Crystal	Symmetry	Case	Method	Result
LiNbO3-type MgTiO3	R3c	-	r²SCAN+rVV10	frequency of the lowest Γ-point optical mode (negative values denote imaginary frequencies) 252.6 cm-1
Al2GaN4Y	Pm	same cell size and shape as InGaAl2N4	GGA-PBEsol	frequency of the lowest Γ-point optical mode (negative values denote imaginary frequencies) 115.0 cm-1; direction-averaged optical dielectric constant 5.800; isotropically averaged refractive index n(λ → ∞) 2.408
ordered Ga0.875Al0.125P	P-4m2	-	GGA-PBEsol	frequency of the lowest Γ-point optical mode (negative values denote imaginary frequencies) 54.64 cm-1; direction-averaged optical dielectric constant 10.33
ordered Sn0.125Si0.875	R3m	-	r²SCAN	frequency of the lowest Γ-point optical mode (negative values denote imaginary frequencies) 64.85 cm-1